First-principles data

AuGa2 [C2/c, #15] (cell parameters taken from AuSn2) was studied in PBEsol (remark: doubtful), where its mean distance d_avg of the 5 nearest atoms from the Ga site equals 2.778 Å.